First-principles data

Calculations on quaternary Heusler MnCoNiSn in F-43m with DFT (r2SCAN) (remark: without LO-TO splitting) yield a top zone-centre optical mode of 236 1/cm.